First-principles data

CdTe, Alᵢ defect by HSE (remark: the guest may have taken a host atom's site) => d_min(Al–Cd), q = +1 2.63 angstrom